DFT results

the aqueous cleavage of the Ta-O bond of TaO(OH)2-OTaO(OH)2 (a cluster model of Ta2O5) by acetic acid, 3 further explicit waters, etchant at 1 mol/L, a path on which the metal first binds the new group / LC-ωPBE-D3(BJ)/SMD//B3LYP-D4 (remark: this method missed its lab check; includes the metal's uptake of water; the metal may hold too few waters; forms with a further bridge, which can be much lower, were left out) / Gibbs energy of the reactant complex relative to the separated reactants (25 °C): -76.2 kJ/mol / Gibbs energy of the third intermediate relative to the separated reactants (with the bond whole and a new group other than water on the metal, 25 °C): -57.7 kJ/mol
Ge(111) terminated with one H per outermost Ge atom, etch step (*Ge)GeI3 + I(g) → *Ge• + GeI4(g) (I• breaking the last Ge-Ge back bond), cell area 1.25 nm² / HSE06-D3(BJ)//r²SCAN+rVV10 (remark: not checked against measurements; its electronic state is in doubt; other bonds change too) / desorption energy of the gaseous product: 0.77 eV
O-precovered Ru(0001) (0.25 ML, hcp sites, 2×2), surface O atom (bonded to Ru, and to Si of the adsorbate; 0.8 Å above the adsorbate-free surface's top heavy atom) beside reacted SiH2(NHtBu)2 (split into C8H20N2Si (on O and Ru) and 2 × H (on Ru)), coverage 0.57 × 10¹⁴ cm⁻² / r²SCAN ΔSCF on r²SCAN+rVV10 geometries (remark: its lab check passed, but had no case like this; other products may be lower) / core-level O 1s binding energy (from the Fermi level, calibrated to one measured line): 529.24 eV
4H-SiC (P63mc, hexagonal), Ge substituting for Si paired with F substituting for C (Ge_Si–F_C), 4H polytype, charge 0, spin 1/2, on the hexagonal site of Si and the quasi-cubic site of C, about C1 symmetry, nucleus: Si with 3 C at 1.83 to 1.85 Å and 1 Si at 2.65 Å, with the most spin / PBEsol on HSE06 geometries / net spin on the atom (in its Voronoi cell): 0.305 electrons
CH3CH2O adsorbed on Mo(110) precovered with 2.3 acac per nm², 1.75 nm² cell, acac: acetylacetonate / rev-vdW-DF2 (remark: this method missed its lab check on clean surfaces; the layer has a lower arrangement that the search missed) / formation energy (against CH4(g), H2O(g) and H2(g)): 0.03 eV
amorphous In-Ga oxide (In:Ga = 2:1), O atom (bonded to 1 In and 2 Ga; 2.50 Å from the defect) at interstitial H (charge -1; as H on metal; nearest metals Ga at 1.7 Å, In at 2.2 Å, In at 2.8 Å, Ga at 2.9 Å and Ga at 3.1 Å) / LAK on r²SCAN geometries (remark: such values missed their lab check; a learned potential made the glass; the structure isn't a minimum in HSE06; usually not the lowest form at this charge) / quadrupole coupling C_Q of ¹⁷O: 3.87 MHz
bare bixbyite In2O3(111) slab, etch step Cl2(g) → Cl (on 1 In and 1 O) + Cl (on 2 In), with the surface's In-O parted (Cl2 breaking its Cl-Cl bond), in-plane cell area of 1.78 nm² / rev-vdW-DF2//r²SCAN+rVV10 (remark: not checked against measurements) / adsorption energy before reaction (negative if bound): -0.58 eV / reaction energy (from the separated reactants to the product): -1.15 eV / energy of the same dissociation (from the separated reactants to its lowest product found, which may be bonded otherwise than in the equation): -1.73 eV
atomic N adsorbed on GaAs(100)-(2×2), ending in As-S pairs, coverage 0.78 per nm² / r²SCAN+rVV10 / deformation energy of the surface: 1.81 eV / interaction energy of the deformed adsorbate and surface: -5.66 eV / nonlocal dispersion term of the adsorption energy: -0.08 eV / zero-point energy change on adsorption: 0.09 eV / highest harmonic wavenumber of the adsorbate: 727 cm-1
gaseous AlCl2(hmds), name: (bis(trimethylsilyl)amido)dichloroaluminium / r²SCAN-D4//ωB97X-D3(BJ) (remark: this method's mean absolute error is over its lab check's limit) / vertical ionization energy: 8.53 eV
amorphous indium gallium oxide with an atomic In:Ga ratio of 1:2, O atom (bonded to 1 In and 2 Ga at 1.87 to 2.23 Å), sample 7, generated by quenching, no defect introduced / LAK on r²SCAN geometries (remark: such values missed their lab check; a learned potential made the glass) / quadrupole coupling C_Q of ¹⁷O: 5.13 MHz
clean Co(0001) surface after uptake of 9.5 Cl atoms/nm², cell area 0.63 nm² / r²SCAN+rVV10 / mean Bader charge before the modification (surface Co bonded to 1 Cl of the added atoms): -0.02 e / mean Bader charge after the modification (surface Co bonded to 1 Cl of the added atoms): 0.18 e / mean length of the intact back bonds to Co before the modification (surface Co bonded to 1 Cl of the added atoms): 2.442 Å / mean length of the intact back bonds to Co after the modification (surface Co bonded to 1 Cl of the added atoms): 2.438 Å
F on O's site in amorphous In-Ga-Zn oxide (In:Ga:Zn = 5:1:3), at an O site originally bonded to Ga at 1.92 Å, Zn at 2.14 Å, In at 2.26 Å, In at 2.28 Å / HISS (remark: a learned potential made the glass; not checked against measurements; one site in one model) / Fermi level, counted upwards from the conduction band minimum, at which the ion takes two electrons and parts into a neutral O vacancy and a distant ion (charge +1): 0.75 eV
amorphous In-Ga-Zn-O (In:Ga:Zn = 3:1:2), O atom (bonded to 3 In and 1 Zn; 2.70 Å from the defect) at an O vacancy with one H 2.3 Å away (charge -1; as H on metal; the missing O was bonded to 3 In and 1 Ga; the metals nearest to the vacant site are Ga at 1.8 Å, In at 2.1 Å, In at 2.3 Å, In at 2.7 Å and Zn at 3.0 Å) / DFT-r2SCAN (remark: not checked against measurements; a learned potential made the glass; the structure isn't a minimum in HSE06; it may ionize in a larger cell; metals trap two of the electrons, and in HSE06 such forms are almost never as stable as charge +1; without the cell's charged background, about 0.2 eV higher per unit of positive charge; with the core hole its sign may differ) / initial-state O 1s binding-energy shift (relative to its element's mean in the defect-free film): -0.15 eV / initial-state O 1s binding-energy shift (relative to the same atom without the defect): -0.12 eV
InGaZnO4 (amorphous, surface OH: 6.9 nm⁻²), band of the antisymmetric deformation of CH3 bonded to C (4 modes per cell) at the reacting site after the step O-AlMe(OiPr)* + H2O → O-Al(OH)(OiPr)* + CH4 (earlier: AlMe2(OiPr) monomer binds at O-H and loses Me as CH4), simulation cell of 1.2 nm² / DFT-PBEsol (remark: not checked against measurements; one small patch, and a learned potential made the glass; the product may have lower forms; rough, from few k-points) / infrared intensity (per cell, summed over both in-plane directions): 5.9 km/mol
corundum (Al2O3), H in an interstitial position paired with La substituting for Al (H_i–La_Al), charge +1, atom: O with 1 H at 0.99 Å, 3 Al at 1.93 to 2.15 Å and 1 La at 2.59 Å, 1.0 Å from the defect / DFT-r2SCAN / Bader charge of O (ground state): -1.55 e / change in the Bader charge of O (from the perfect crystal): 0.12 e
HfZrO4 (Pc, monoclinic), Sc substituting for Hf paired with F substituting for O (Sc_Hf–F_O), polar orthorhombic phase, Hf and Zr in alternate (001) planes, charge +1, spin 1/2, on the O site with 2 Hf and 1 Zr at a mean 2.11 Å, about C1 symmetry, nucleus: O with 2 Zr at 2.06 to 2.15 Å and 1 Hf at 2.13 Å, 2.68 Å from the atom with the most spin / DFT-HSE06 (remark: a lower, rearranged state exists) / principal ¹⁷O hyperfine value (smallest in size): 0.97 MHz / principal ¹⁷O hyperfine value (middle in size): 1.18 MHz / principal ¹⁷O hyperfine value (largest in size): -18.6 MHz / core-polarization part of the isotropic ¹⁷O hyperfine coupling: 5.33 MHz
MgZnSe2 (P-4m2), interstitial Pt, an ordered alloy / DFT-HSE06 (remark: a lower state may be missing; a charge may not be stable; this method missed its lab check on levels) / zero phonon line (electron capture at charge +1): 2.24 eV / relaxation energy (electron capture at charge +1): 0.76 eV / emission peak if radiative (electron capture at charge +1): 1.48 eV / emission width at 300 K (electron capture at charge +1): 0.48 eV
antipolar o-ZrO2 (001) film (Pbca, freestanding, 6 cation layers thick), hkl for a 10.1 × 5.3 × 5.1 Å cell, adsorbate-free, 2 Zr → La substitution + 1 O vacancy per 53 Å² cell, La in cation layer 2 (surface = 1) / r²SCAN+rVV10 (remark: not checked against measurements; the k-mesh can miss a band edge) / ionisation energy (face near the dopants): 7.86 eV / ionisation energy (far face): 6.58 eV / electron affinity (face near the dopants): 4.40 eV / electron affinity (far face): 3.11 eV / calculated band gap (counting any surface states): 3.5 eV
m-ZrO2, Ti substituting for Zr paired with F substituting for O (Ti_Zr–F_O), charge 0, spin 1/2, on the O site with 3 Zr at a mean 2.09 Å, about C1 symmetry, nucleus: Zr with 7 O at 2.06 to 2.29 Å, 3.38 Å from the atom with the most spin / r²SCAN on HSE06 geometries (remark: hardly checked against measurements for such a metal; the isotropic part lacks core polarization; in a test radical the isotropic part was over 25% off the all-electron value) / axial ⁹¹Zr hyperfine coupling b (A∥ = a + 2b): -0.27 MHz
polar orthorhombic (Pca21) HfO2 with Ba on 6.25% of the cation sites and compensating vacancies on 3.12% of the O sites, (111) film at +2% biaxial strain, one quasi-random Hf30Ba2O62 cell / DFT-PBEsol (remark: not checked against measurements) / lattice constant a: 5.268 Å / lattice constant b: 5.064 Å / lattice constant c: 5.141 Å
interstitial N at the metastable form of the coincidence interface of RuAl(110) with O-terminated α-quartz SiO2(0001), 1.26 nm² of interface per solute atom, surface cell ratio 10:6, relative rotation 0°, residual SiO2 strain 1.1% / -1% / DFT-PBEsol (remark: the same calculation in r2SCAN missed its lab check; an idealized interface, with no sites tried inside the SiO2; the partner has distorted; the clean interface may be only metastable; the interface was relaxed in a higher electronic state; the conductor would break within itself first; the fracture surfaces are metastable; the bare oxygen-rich face may have a lower form) / Rice-Wang change in the work of separation per solute atom (negative if embrittling) (solute on the RuAl fracture surface): -0.22 eV
Te-doped AlSb (F-43m, 2.7×10²⁰ cm⁻³, 1.56% of Sb sites substituted), regular array of uncharged dopant atoms, r2SCAN+rVV10-optimized cell of the undoped host, spin-orbit effects omitted / LAK on r²SCAN geometries (remark: not checked against measurements) / Fermi level above the conduction band edge (undoped host with as many electrons in rigid bands): 0.112 eV / density of states at the Fermi level (undoped host with as many electrons in rigid bands): 3.7e+21 per eV per cm³
C (Fd-3m, cubic), Be at a substitutional site paired with Al at a substitutional site (Be_C–Al_C), charge +1, spin 1, about C3v symmetry, nucleus: C with 4 C at 1.53 to 1.55 Å, 2.42 Å from the atom with the most spin, mean of 3 alike / r²SCAN on HSE06 geometries (remark: in a test radical the isotropic part was over 25% off the all-electron value) / isotropic ¹³C hyperfine coupling a: 7.15 MHz / axial ¹³C hyperfine coupling b (A∥ = a + 2b): 2.02 MHz
zinc-blende SiGe, Ni substituting for Si (Ni_Si), an ordered alloy, charge +1, spin 1/2, about C3v symmetry, nucleus: Ni with 4 Ge at 2.31 to 2.35 Å, part of the defect and with the most spin / PBEsol on HSE06 geometries (remark: not checked against measurements; sensitive to the k-mesh; rough, as it's sensitive to the k-mesh) / quadrupole coupling eQVzz/h of ⁶¹Ni: -20.8 MHz